compound  space group  system  functional  distance between the W-W neighbours that the load stretches most (at 15% tensile strain) [Å]
W  Im-3m  in uniaxial strain normal to (100), lateral lattice held  DFT (r2SCAN)  3.642